Calculated properties

formula; symmetry; system; theory; remark; result
Gd2Fe3Ni7; R3m; -; r2SCAN; -; "largest atomic moment 7.16 μB; magnetisation 0.18 T; size of the spin polarisation at Fermi level 72 %; lead of parallel spins over the best other order -29 meV per magnetic atom"
BaMo3S6; Amm2; -; r2SCAN; -; "density 4.55 g/cm³; cohesive energy 4.74 eV/atom"
Au4WO5; I4; -; r2SCAN+U; -; formation energy -0.83 eV per atom
FeAuO2; P6_3/mmc; -; r2SCAN+U; -; "density 9.46 g/cm³; energy above competing phases 23 meV/atom"
InAl2Sb3; P3m1; -; r2SCAN+rVV10; -; bulk modulus 53 GPa
SnGe3Se4; R3m; temperature: 900, bands: hse06, carriers: electrons, doping: 19; r2SCAN's bands fitted to HSE06's (with spin-orbit coupling); -; band gap of the bands used, in HSE06 with spin-orbit coupling 0.38 eV
K2NaTeSe2Cl; Amm2; -; r2SCAN+rVV10; -; volume 29.9 Å³ per atom
K2PdTeSe; Imm2; -; vdW-DF3-opt2; -; "density 4.45 g/cm³; energy above competing phases 12 meV/atom"
BeCdSn2As4; I-42m; -; HSE06+D3; -; volume 23.9 Å³ per atom
ReAlGe; I4mm; -; r2SCAN; -; "density 11.12 g/cm³; energy above competing phases -23 meV/atom; cohesive energy 5.27 eV/atom"
(01-11)-oriented Mg3Nb6O11 surface; P-3m1; -; r2SCAN+rVV10; may be polar; surface energy 1.89 J/m²
WTe2; R-3m; -; r2SCAN+rVV10; -; bulk modulus 39 GPa
KUS3; I4/mcm; -; r2SCAN with independent particles and HSE06's gap; -; "spread of the onset of absorption between polarisations 0.03 eV; electronic permittivity by independent particles 7.59; limiting solar efficiency of a film 30 nm thick 19.0 %; absorption coefficient at 589 nm 17.56 per μm"
CdCr2Te4; Fd-3m; -; r2SCAN; -; "density 6.07 g/cm³; energy above competing phases -2 meV/atom; cohesive energy 2.94 eV/atom"
KBaBiHgO6; I-4m2; -; r2SCAN; -; volume 15.4 Å³ per atom
CuAl4O8H3; R-3m; -; r2SCAN; -; magnetic moment 0.00 μB per atom
TiW2O8; Cm; -; r2SCAN+U; -; "electronic permittivity 4.91; lowest optical vibration -67 cm⁻¹; highest vibration at Γ, with the longitudinal shift 1016 cm⁻¹; largest principal refractive index 2.26; largest principal Born charge of W 10.59 e"
PdPt3S4; P42/m; temperature: 300; Boltzmann equation in r2SCAN; -; "mean lattice thermal conductivity at 300 K by the Boltzmann equation in r2SCAN 26.95 W/(m K); lattice thermal conductivity in its worst direction at 300 K by the Boltzmann equation in r2SCAN 23.75 W/(m K); ratio of the best direction's lattice thermal conductivity to the worst's at 300 K by the Boltzmann equation in r2SCAN 1.20; mean width of the phonons, as a share of their frequency, in r2SCAN at 300 K 0.2 %; share of the lattice thermal conductivity that is tunnelling between modes at 300 K by the Boltzmann equation in r2SCAN 0.43 %"
(20-21)-oriented Sc6Sn2O surface; P-3m1; -; r2SCAN; -; surface energy 1.15 J/m²
CaYAlO4; I4mm; -; r2SCAN; without LO-TO splitting; highest zone-center phonon 810 cm⁻¹
Zn3GeP2Se2; P-4m2; -; r2SCAN+rVV10, Reuss's bound at 300 K; -; Reuss bulk modulus at 300 K by r2SCAN 74.6 GPa
MgBeMo3O8; P3m1; -; HSE06; -; volume 10.2 Å³ per atom
BaLa4Si3O13; P2_1/m; -; DD-r2SCANH with spin-orbit coupling; -; calculated band gap 7.54 eV
KCOF3; P-3m1; -; r2SCAN+rVV10; -; magnetic moment 0.00 μB per atom